1. Ca2 Cl3 Cs2 F1 H2 in C2/m: r2SCAN+SOC energy relative to the Fmmm ordering -2.420 meV/atom